According to r2SCAN+rVV10 with HSE06 band edges, Pbcn W2C(101) on F-43m TbNiSb(110) (remark: this method failed a lab check: a barrier's change between two metals on one substrate; 4f levels left out) has a Schottky barrier Φn of 0.22 eV and a Schottky barrier Φp of 0.23 eV.